Simulation summary

LAK on r2SCAN geometries predicts that an In atom (bonded to 5 O at 2.09 to 2.24 Å) in amorphous In-Ga-Zn oxide (In:Ga:Zn = 4:2:3) (defect-free, quenched sample 5) (remark: such values missed their lab check, which had only other elements; a learned potential made the glass) has a quadrupole coupling constant C_Q of ¹¹⁵In of 161 MHz.
r2SCAN+rVV10 predicts that the reaction O-H* + SiMeCl3 → O-SiMeCl2* + HCl (first ligand exchange) on α-cristobalite SiO2(101) with a single-silanol surface concentration of 4.9 × 10¹⁴ cm⁻² (1.63 nm² cell) (remark: not checked against measurements) has a reactant E_ad (negative for exothermic adsorption) of -0.50 eV, a reaction energy from separated reactants to separated products of -0.44 eV, a reaction energy from separated reactants to separated products at the most favorable site found of -0.53 eV, an energy of the adsorbed products relative to the separated reactants, prior to desorption of -0.92 eV and a desorption energy of the gas-phase product of 0.48 eV.
r2SCAN with spin–orbit coupling + Boltzmann transport with a constant relaxation time gives Al6Re (space group Cmcm, no. 63) (r2SCAN structure, axes b < a < c) (remark: the same calculation in r2SCAN missed its lab check on Hall coefficients for a constant mean free path; the mean Hall coefficient's sign depends on the scattering that is assumed; so anisotropic that a polycrystal's value can lie far from the mean) an ordinary Hall coefficient for B ∥ a and ω_cτ ≪ 1 at 295 K (R_H < 0 for electrons) of 0.499 ×10⁻¹⁰ m³/C, an ordinary low-field Hall coefficient R_H for B ∥ b at 295 K (negative for electrons) of 0.838 ×10⁻¹⁰ m³/C, an ordinary part of the weak-field Hall coefficient at 295 K for H//c (R_H < 0 if electron-like) of -0.930 ×10⁻¹⁰ m³/C and a 295 K ordinary Hall coeff. (low field, avg. over directions, − for electrons, + for holes) of 0.136 ×10⁻¹⁰ m³/C.
ωB97M-V//ωB97X-D3(BJ) gives gaseous Nb(SH)2 (name: bis(sulfanyl)niobium) a spin multiplicity of the ground state of 4.
PBE0-D3(BJ) predicts that the gas-phase reaction cyclo[C(C(CH3)2)CHCHC(CH2)CHCH] → cyclo[C(C(CH2)(CH3))CHCHC(CH2)CHCH] + H has a reaction enthalpy at 298 K of 270.3 kJ/mol and a ΔS_reaction (T = 298 K, P = 1 bar) of 117 J/(mol K).
transition-state theory on r2SCAN+rVV10 predicts that (2,4-dimethylpentadienyl)(ethylcyclopentadienyl)ruthenium adsorbed on OH-terminated amorphous HfO2 (6.7 OH nm⁻²) (1.19 nm² cell, gas at 10 Pa) (remark: not checked against measurements; one patch of a glass that a learned potential made) has a log10 θ_eq of the intact molecule at 250 °C, neglecting reactions of -1.4.
DFT-r2SCAN predicts that Si (space group Fd-3m) (under a constant hydrostatic pressure of 8 GPa, in tension along [111], other stresses relaxed, stress and strain counted from the hydrostatic state) has a strain enthalpy at 1% tensile strain of 1.3 meV atom⁻¹, a strain enthalpy at 2.5% tensile strain of 7.7 meV atom⁻¹, a strain enthalpy at 5% tensile strain of 30.4 meV atom⁻¹, a strain enthalpy at 7.5% tensile strain of 67.1 meV atom⁻¹, a strain enthalpy at 10% tensile strain of 116.7 meV atom⁻¹ and a strain enthalpy at 12.5% tensile strain of 177.4 meV atom⁻¹.
rev-vdW-DF2 gives dmbd adsorbed on Ru(10-15) (dmbd: 2,3-dimethylbutadiene) (remark: this method missed its lab check) an E_ads (negative if bound) of -3.17 eV and a formation energy referenced to gas-phase CH4 and H2 of 2.64 eV.
ωB97M-V//ωB97X-D3(BJ) predicts that the gas-phase ion-pair formation e⁻ + Cp → C5H4⁺ (SMILES [C]1C=CC=C1) + H⁻ + e⁻ (parent molecule: cyclopentadienyl radical) (remark: not checked against measurements) has a thermochemical threshold at 0 K of 12.65 eV.
RPBE ΔSCF on r2SCAN+rVV10 geometries predicts that a surface Al atom (bonded to 6 Ru and Al, and to O of the adsorbate; 0.1 Å above the adsorbate-free surface's top heavy atom) beside reacted NO (split into N (on Al and Ru) and O (on Al and Ru)) on bare RuAl(110) (coverage 1.00 per nm²) (remark: its lab check passed, but had no case like this; its calibration, in a metal, may not carry over; other products may be lower) has a BE(Al 2p3/2) relative to the Fermi edge with single-line experimental calibration of 72.17 eV.
optB88-vdW//rev-vdW-DF2 predicts that the dissociation step *MoO(C2H4)Cl2 → *MoOCl2 + *C2H4 on the (110) facet of Mo (remark: this method puts whole depositions too far uphill) has a ΔE of reaction with adsorbates at infinite separation of -0.16 eV.
LAK on r2SCAN geometries predicts that an O atom (bonded to 2 In and 1 Ga; 3.75 Å from the defect) at an O vacancy (charge 0; the missing O was bonded to 2 In and 1 Ga; nearest metals In at 1.9 Å, In at 2.0 Å, Ga at 2.9 Å, Zn at 3.9 Å and Zn at 4.0 Å) in low-density amorphous structure of InGaZnO4 at 5.53 grams per cubic centimetre (remark: such values missed their lab check; a learned potential made the glass) has a ¹⁷O quadrupolar coupling constant C_Q of 4.78 MHz.
r2SCAN-D4//ωB97X-D3(BJ) gives the gas-phase ion-pair formation e⁻ + SnMe2(CF3) → SnMe2⁺ + CF3⁻ + e⁻ (remark: not checked against measurements) a thermochemical threshold at 0 K of 7.74 eV.
transition-state theory on r2SCAN+rVV10 gives the reaction Si-N + NH3 → Si-NH2 + H-N of one molecule with one Si-N bond in Hf2Si2O5N2 glass (at one 1.78 Å bond picked for a low transition state, with the attacked Si bonded to 2 O and 2 N, and the leaving N to 1 Si and 3 Hf at angles of 98°, 112° and 136° to the bond) (remark: not checked against measurements; a learned potential made the glass; other bonds change too; the search is unsure in glasses with a metal; the highest of 2 saddles; includes the molecule's move from another atom, where it may react more easily; rough, as the saddle's unstable mode wasn't resolved; a higher saddle may lie on the way; no tunnelling or back reaction) a common logarithm of the rate constant in s⁻¹ at T = 400 °C, given a molecule neighboring the bond of 9.8 and a common logarithm of the rate constant in s⁻¹ at T = 900 °C, given a molecule neighboring the bond of 11.1.
RPBE//PBE0-D3(BJ) predicts that the gas-phase reaction Hf(N(CH3)2)3Cp → Hf(N(CH3)2)2Cp + N(CH3)2 (remark: not checked against measurements) has a reaction enthalpy at 298 K of 296.8 kJ/mol.
LAK on r2SCAN geometries gives an In atom (bonded to 5 O; 2.56 Å from the defect) at an O vacancy holding one H (charge +1; as H on metal; the missing O was bonded to 4 In; nearest metals In at 2.0 Å, In at 2.4 Å, In at 2.5 Å, In at 2.6 Å and In at 3.2 Å) in amorphous ternary oxide containing indium and gallium in a mole ratio of 3 to 1 (remark: such values missed their lab check, which had only other elements; a learned potential made the glass) a quadrupole coupling constant C_Q of ¹¹⁵In of -223 MHz.
DFT-r2SCAN gives the 11 O atoms (those within 4 Å of the defect) at an O vacancy (charge +2; the missing O was bonded to 1 In, 1 Ga and 2 Zn; nearest metals Zn at 2.0 Å, Zn at 2.3 Å, In at 2.6 Å, Ga at 2.9 Å and Ga at 3.2 Å) in amorphous In-Ga-Zn-O (In:Ga:Zn = 5:1:3) (remark: not checked against measurements; a learned potential made the glass; includes a lasting rearrangement of the glass; without the cell's charged background, about 0.2 eV higher per unit of positive charge) an average initial-state O 1s core-level binding energy shift relative to the same atoms in the defect-free structure of -0.06 eV.
transition-state theory on r2SCAN+rVV10 gives the reaction C2H3O2* → CH3* + CO2 at a full inhibitor layer of acetic acid (bound by AcOH → C2H3O2* + ½ H2; 6.8 per nm²) on bare Co(0001) (1.47 nm² cell) (remark: this method missed its lab check on layers' densities and losses; other bonds change too; with estimated vibrations) an E_a(forward, 250 °C) in the Arrhenius rate law of 2.32 eV, a decadic logarithm of the prefactor k_0 (in s⁻¹) for the forward step at 250 °C of 13.2, a base-10 logarithm of the forward rate constant in s⁻¹ at 250 °C of -9.1 and a log10(k_rev/s⁻¹) at 250 °C of 4.1.
r2SCAN+rVV10 predicts that wurtzite GaN with Ca on 16.7% of the cation sites and Ge on 16.7% of the cation sites (stress-free, one quasi-random Ga32Ca8Ge8N48 cell) has a mean BEC of Ga perpendicular to c of 2.69 e, a mean Z*_33 of Ga (3 ∥ c) of 2.77 e, a mean BEC of Ca perpendicular to c of 2.18 e, a mean Z*_33 of Ca (3 ∥ c) of 2.27 e, a mean BEC of Ge perpendicular to c of 3.12 e and a mean Z*_33 of Ge (3 ∥ c) of 3.21 e.
r2SCAN+rVV10 gives a 5-atom Pd cluster on bare AlN(10-10) (lowest form found, unreacted with the surface) (remark: this method missed its lab check; a larger cell may hold a lower, longer shape; this method wrongly makes the bulk metal magnetic) a per-atom energy with the bulk metal as zero of 0.87 eV.
DFT-r2SCAN gives an O atom (bonded to 2 Ga and 2 Zn; 3.08 Å from the defect) at an O vacancy (charge 0; the missing O was bonded to 1 In, 1 Ga and 1 Zn; nearest metals Ga at 1.7 Å, In at 1.8 Å, Zn at 2.5 Å, Zn at 3.3 Å and Zn at 3.5 Å) in amorphous In-Ga-Zn-O (In:Ga:Zn = 1:3:6) (remark: not checked against measurements; a learned potential made the glass; with the core hole its sign may differ) an initial-state chemical shift of the O 1s binding energy from its mean in the defect-free film of 0.29 eV and an initial-state O 1s core-level binding energy shift relative to the same atom in the defect-free structure of -0.17 eV.
RPBE on rescaled r2SCAN geometries gives Cl at a vacancy trap on the C sublattice of TaC (space group Fm-3m, no. 225) (Cl next to 6 Ta and 12 C, including the vacancy's formation, Cl taken from HCl with release of H2, removed C referred to the pure element) (remark: not checked against measurements) a heat of solution without zero-point correction of 4.56 eV and a heat of solution with the ZPE correction calculated in r2SCAN of 4.57 eV.
DD-RSH-CAM gives a N_i center in cubic AlAs (remark: a lower state may be missing; this method missed its lab check) a (1+/0) charge transition level above the VBM of 0.35 eV, a (1+/0) charge transition level below the CBM of 1.89 eV, a (0/1-) charge transition level above the VBM of 1.30 eV, a (0/1-) charge transition level below the CBM of 0.93 eV, a (1-/3-) charge transition level above the VBM of 1.80 eV and a (1-/3-) charge transition level below the CBM of 0.43 eV.
r2SCAN+rVV10//PBE0-D3(BJ) predicts that the gas-phase reaction Al(CH3CH(CH2)CH3)Cl2 → AlHCl2 + CH3C(CH2)CH3 (remark: the same calculation in ωB97M-V missed its lab check) has a reaction enthalpy at 298 K of 116.9 kJ/mol.
transition-state theory on HSE06-D3(BJ)//r2SCAN+rVV10 predicts that the etch step (*N)2(*NH)Si(NH2) + HBr(g) → (*N)2(*NH)SiBr + NH3(g) (HBr replacing NH2) on beta-Si3N4 (0001) surface bearing 6.0 NH2 and 6.0 NH per nm² (1.50 nm² cell) (remark: r2SCAN+rVV10 missed its lab check on barriers; a higher saddle may lie on the way; the saddle covers only a later part of the step) has a log10 of the rate per empty site in s⁻¹ for gas-phase reactant at 1 Torr crossing the barrier at 25 °C of -12.6, a log10 of the rate per empty site in s⁻¹ for gas-phase reactant at 1 Torr crossing the barrier at 250 °C of -6.1, a log10 of the rate per empty site in s⁻¹ for gas-phase reactant at 1 Torr crossing the barrier at 600 °C of -2.5, a log10 of the rate constant of crossing the barrier in s⁻¹ from the start of the path, 25 °C of -20.9, a log10 of the rate constant of crossing the barrier in s⁻¹ from the start of the path, 250 °C of -6.3 and a log10 of the rate constant of crossing the barrier in s⁻¹ from the start of the path, 600 °C of 1.6.
ωB97X-D3(BJ) predicts that the transition state for the abstraction channel leading to NbF4 + SiH3F in the gas-phase reaction of NbF5 with SiH3 (doublet path) has a distance between the Nb and F atoms of the bond being broken of 1.96 Å, a Mayer bond order of the breaking Nb–F bond of 0.69, a bond-forming Si···F distance of 2.42 Å and a BO_Mayer(Si–F) of the forming bond of 0.16.
PBE0-D3(BJ)//ωB97X-D3(BJ) gives gaseous ZnF2 (name: zinc difluoride) (remark: not checked against measurements) an adiabatic ionization potential of 13.18 eV, an electron affinity (vertical) of 0.41 eV, an adiabatic electron affinity of 0.95 eV and an anion VDE of 2.19 eV.
r2SCAN on r2SCAN+rVV10 geometries gives a C atom (bonded to H and 2 C, and to Si of the surface; one of 3 alike) of intact adsorbed benzene on clean (010) face of orthorhombic NiSi (Pnma, shortest axis b) (coverage 0.89 per nm²) (remark: the thin slab distorts; the surface is metastable, as it has a lower form) a net Bader charge of the carbon atom in the ground state of -0.51 e, a C Bader charge (core-hole state, incl. hole charge) of -1.37 e, a core-hole-induced increase in the adsorbate's Bader electron count (overestimates CT) of 0.70 and a max–min spread in initial-state C 1s chemical shifts among like atoms of 0.35 eV.
ωB97X-D3(BJ) gives gaseous Ta(NMe2)2⁻ (triplet, anion of: bis(dimethylamido)tantalum) a Hirshfeld atomic charge of Ta of -0.20 e, a charge per NMe2 ligand (Hirshfeld) of -0.40 e, a Hirshfeld atomic spin population of tantalum of 1.94 and a spin population on each dimethylamido group from Hirshfeld partitioning of 0.03.
transition-state theory on rev-vdW-DF2//r2SCAN+rVV10 predicts that trimethylaluminium adsorbed on a full inhibitor layer of aniline (bound by aniline + OH* → C6H6N* + H2O; 4.5 per nm²), less one molecule per cell, on OH-terminated amorphous Al2O3 (7.2 OH nm⁻²) (1.11 nm² cell, gas at 10 Pa) (remark: not checked against measurements; one patch of a glass that a learned potential made; the slab has a lower form; with estimated vibrations) has a log10 θ_eq of the intact molecule at 250 °C, neglecting reactions of -4.4.
B3LYP-D4/C-PCM with no outer waters gives aqueous [VOF2(H2O)3] (distorted octahedral, doublet) a highest harmonic vibrational frequency of 3846 cm^-1.
DFT-r2SCAN gives an extra Cu atom in organosilicate glass (SiCOH) with CH2 as a quarter of its bridges (charge 0, mean over cells) (remark: not checked against measurements; the glass is a bond-switching model; a saddle is unconfirmed) an E_m (10 Å, from lowest-energy site) of 0.96 eV.